Computed values

Calculations on 1T-HfS2 (space group P-3m1) with DFT-LDA yield a calculated minimum direct band gap of 1.565 eV. Calculations on an atomically thin sheet of Janus SnSSe (3 layers) with PBE0@PBE yield a calculated minimum direct band gap of 2.391 eV. Calculations on an atomically thin sheet of Sn2SSe3 (space group Cm, #8) (2 layers) with PBE+D3(BJ) yield a calculated minimum direct band gap of 0.807 eV. Measurements on bulk WO3 (P21/c) find a smallest direct gap of 3.5 eV (direct optical gap, photoelectrochemical). With DFT (PBE), we obtain for the (1 0 0) surface of tetragonal WO3 (space group P4/ncc, #130) (10.5 Å film) a calculated minimum direct band gap of 1.458 eV. Calculations on ScCu2AlO4 (space group P-3m1, #164) with AM05 yield a calculated minimum direct band gap of 2.266 eV. Calculations on the (100) surface of GaAl4As5 (space group Imm2) (4.0 Å film) with DFT-LDA yield a calculated minimum direct band gap of 1.786 eV. Calculations on the (11-20) surface of CuPt-ordered GaAlAs2 (4.0 Å film) with HSE06 hybrid DFT yield a calculated minimum direct band gap of 2.637 eV. With DFT (PBEsol), we obtain for MgS2 (space group R-3m) a calculated minimum direct band gap of 0.986 eV.